barium palladium zinc antimonide (BaPdZnSb2) (Cmme, orthorhombic), Bi(Sb) defect (4-fold site), substitution level 1/12 by HSE06 => energy of substitution 0.31 eV
intermetallic Mn3Sn2(10-11) slab (R-3m, rhombohedral), film thickness 4.5 Å by PBEsol+DMFT (remark: not the ground state) => largest long-lived d-shell local moment in the paramagnetic state 2.371 μB, largest equal-time local magnetic moment of any d shell 2.934 μB
cesium potassium iodide (Cs2KI3), (11-20) surface slab, ≈10-Å-thick layer, film plane {110} in the underlying cubic frame, outermost Cs exchanged for Tl by HSE06 => computed direct gap Eg,dir 3.981 eV
yttrium cadmium selenide (Y2CdSe4) (I41/amd, tetragonal), Cl(Se) defect, substitution level 1/16 by LDA (remark: doubtful: it includes the strain energy of another functional's geometry) => energy of substitution -0.58 eV
AgInSe2 (silver indium diselenide), (11-20) surface slab, ~9 Å thick, indexed on the ordered crystal's axes, outermost Se replaced by S by HISS => computed band-gap energy 1.79 eV
Cd3Mg2S3Te2(11-20) slab (R3m, rhombohedral), film thickness 4.3 Å by r2SCAN => EA 3.30 eV
lanthanum nickel aluminum germanide (La2Ni3AlGe4) (P-4m2, tetragonal), Ga(Ge) defect (site 1 of 3), 12.5% Ga doping by r2SCAN => DOS near EF (about ±0.4 eV) 0.408 states/eV per atom
hafnium gold zinc nitride (Hf4AuZnN2) (P-6m2, hexagonal), (11-20)-oriented surface, film thickness 6.4 Å by PBEsol => DOS near EF (about ±0.2 eV) 0.725 states/eV per atom